Computed values

Q: What does RPBE//rev-vdW-DF2 give for scission of surface-bound CNH2 into surface-bound NH2 and a carbon adatom on the Al/Sc termination of Al3Sc(111) (remark: not checked against measurements; an adsorbed atom has sunk below the surface)?
A: The reaction energy (each species adsorbed separately) is -1.03 eV.

Task: estimate the rev-vdW-DF2 result for Al(Me-amd)I* → AlI* + Me-amd* on the Al/Co-terminated CoAl(110) surface (Me-amd: N,N'-dimethylacetamidinate) (remark: this method puts whole depositions too far uphill; a bond is so stretched that an adsorbate may be little more than its pieces).
Answer: reaction energy (each species adsorbed separately) 0.69 eV

Q: What does RPBE//rev-vdW-DF2 give for the splitting of surface-bound HI into adsorbed hydrogen and iodine atoms on W(110) (remark: not checked against measurements)?
A: The reaction energy (each species adsorbed separately) is -2.34 eV.

Q: What does r²SCAN+rVV10//rev-vdW-DF2 give for the surface reaction CH3C(CH2)O_ads → CH3CCH2_ads + O_ads on single-crystal Mo(110) (remark: not checked against measurements)?
A: The reaction energy (each species adsorbed separately) is -1.66 eV.

Q: What does r²SCAN+rVV10 give for the reaction Ru(EtCp)(NC4H4) → C11H12NRu* + H* (by C-H scission; Ru(EtCp)(NC4H4) = (ethylcyclopentadienyl)(pyrrolyl)ruthenium) at a full inhibitor layer of (dimethylamino)trimethylsilane (bound by SiMe3(NMe2) → SiC5H14N* + ½ H2; 1.9 per nm²) on bare Ru(0001) (1.57 nm² cell) (remark: not checked against measurements; the inhibitors move aside, over an unknown barrier)?
A: The reaction energy (from the separated reactants to the adsorbed products) is -0.85 eV.

Task: estimate the optB88-vdW//rev-vdW-DF2 result for Ir(CH2CHCH2)(CO)3* + O* -> Ir(CO)3* + CH2CH(CH2)O* on Ir (211) (remark: this method puts whole depositions too far uphill).
Answer: reaction energy (each species adsorbed separately) -1.01 eV

Task: estimate the optB88-vdW//rev-vdW-DF2 result for the dissociation of Al(N(CH3)2)2F* into Al(N(CH3)2)2* and F* on Al/Ir-terminated IrAl(110) (remark: this method puts whole depositions too far uphill).
Answer: reaction energy (each species adsorbed separately) 0.86 eV

Task: estimate the RPBE//rev-vdW-DF2 result for the reaction SiHOC(CH3)(CHC(CH3)(O))* → SiOC(CH3)(CHC(CH3)(O))* + H* on Ni/Si-terminated NiSi(010) (axes b < a < c) (remark: not checked against measurements).
Answer: reaction energy (each species adsorbed separately) -0.41 eV

Task: estimate the HSE06-D3(BJ)//r²SCAN+rVV10 result for the reaction Ru(tmm)(CO)3 → Ru(tmm)(CO)2* + CO (Ru(tmm)(CO)3 = tricarbonyl(trimethylenemethane)ruthenium) at a full inhibitor layer of acetic acid (bound by AcOH + OH* → C2H3O2* + H2O; 4.1 per nm²), less one molecule per cell, on a-MoO3 surface (4.1 OH nm⁻²) representing the native oxide of molybdenum (1.46 nm² supercell) (remark: not checked against measurements; a structure isn't fully relaxed; one patch of a glass that a learned potential made; the reference layer relaxed to a lower form; the separated products may be too high).
Answer: reaction energy (from the separated reactants to the separated products) 0.69 eV

Task: estimate the RPBE//r²SCAN+rVV10 result for the reaction PH2* + H* → PH* + H2(g) (elimination from an adsorbed fragment; the group's H leaves with the other site's H) at the two atoms of one dimer (Ge-PH2 and Ge-H) on otherwise hydrogen-covered silicon (001)-(2×1) surface (2.36 nm² surface cell) (remark: not checked against measurements; the path's product lies well above the lowest).
Answer: reaction energy (to the adsorbed products, before desorption) 1.86 eV

Task: estimate the HSE06-D3(BJ)//r²SCAN+rVV10 result for the reaction Hf(NMe2)4 → HfC8H24N4(H)* (in which the surface's O-H bond parts, with what it took from the surface in brackets; Hf(NMe2)4 = tetrakis(dimethylamido)hafnium) at a full inhibitor layer of 3-hexyne (bound by hexyne + H* → C6H11*; 2.5 per nm²), less one molecule per cell, on amorphous HfO2 with 6.7 OH per nm² (1.19 nm² cell) (remark: not checked against measurements; one patch of a glass that a learned potential made).
Answer: reaction energy (from the separated reactants to the adsorbed products) -1.71 eV

Q: What does r²SCAN+rVV10//rev-vdW-DF2 give for the reaction cyclo[C(CHCH2)CCHCHCH]* → cyclo[C(CH)CCHCHCH]* + CH2* on Si-terminated IrSi(011) (axes b < a < c) (remark: not checked against measurements)?
A: The reaction energy (each species adsorbed separately) is 0.31 eV.

Task: estimate the RPBE//rev-vdW-DF2 result for SiBr2I2* → SiBr2I* + I* on the Si-terminated tetragonal MoSi2(112) surface (remark: not checked against measurements; an adsorbate has partly split).
Answer: reaction energy (each species adsorbed separately) -0.75 eV

Task: estimate the optB88-vdW//r²SCAN+rVV10 result for the reaction [C5HF6O2]* + HfCp(NMe2)3 → NMe2* + [C5HF6O2]Hf(C5H5)(NMe2)2 (HfCp(NMe2)3 = (cyclopentadienyl)tris(dimethylamido)hafnium) at a full inhibitor layer of hexafluoroacetylacetone (enol) (bound by Hhfac + NH2* → C5HO2F6* + NH3; 1.7 per nm²) on amorphous Si3N4 with 4.3 NH2 and 4.3 NH per nm² (1.16 nm² cell) (remark: not checked against measurements; its edge-sharing tetrahedra may be unusually reactive; one patch of a glass that a learned potential made; the slab has a lower form).
Answer: reaction energy (from the separated reactants to the adsorbed products) -1.05 eV and reaction energy (from the separated reactants to the separated products) -0.58 eV

Q: What does rev-vdW-DF2 give for the reaction SiN(CH3)2* → N(CH3)2* + Si* on Si-terminated HfSi(210) (axes b < c < a) (remark: not checked against measurements)?
A: The reaction energy (each species adsorbed separately) is 0.33 eV.

Task: estimate the r²SCAN+rVV10//rev-vdW-DF2 result for loss of one I atom from adsorbed SiI2OCH(CH3)2 to the surface, forming SiIOCH(CH3)2* and I*, on Si-terminated TiSi2 (C54) (111) (remark: not checked against measurements).
Answer: reaction energy (each species adsorbed separately) -0.03 eV